According to MS0, Ir substituting for In in InSb (space group P3m1) (1 in 18) (remark: doubtful: it includes the strain energy of another functional's geometry) has a substitution energy E_sub of 1.6 eV.
At the TM level, substitutional Mg in face-centered cubic Pt (1 in every 27 substituted) (remark: doubtful: it includes the strain energy of another functional's geometry) shows a substitution energy E_sub of -2.3 eV.
According to DFT-PBEsol, Ba-site Rb in tetragonal Ba2CuN2 (space group I4/mmm) (1 in every 10 substituted) has a substitution energy E_sub of 2.2 eV.
According to DFT-PBEsol, Hf-site Nb (site 1 of 2) in trigonal Hf2Ti2S5Se3 (space group P3m1) (1 in every 8 substituted) (remark: doubtful: it includes the strain energy of another functional's geometry) has a substitution energy E_sub of 1.6 eV.
According to DFT (r2SCAN), Te substituting for S in stannite Cu2ZnSiS4 (space group I-42m) (1 in 16) has a substitution energy E_sub of 1.5 eV.
At the hybrid DFT (HSE06) level, Te substituting for P in SrGaP (space group Pnma) (1 in 8) (remark: doubtful: it includes the strain energy of another functional's geometry) shows a substitution energy E_sub of 0.4 eV.
At the r2SCAN+rVV10 level, Zn-site Ga in rhombohedral Cd4ZnO5 (space group R3m) (1 in every 4 substituted) shows a substitution energy E_sub of -1.2 eV.
According to r2SCAN+D3(BJ)-ATM, Zn-site Hg (site 2 of 2) in orthorhombic Zn3V2O8 (space group Cmce) (1 in every 6 substituted) has a substitution energy E_sub of 3.3 eV.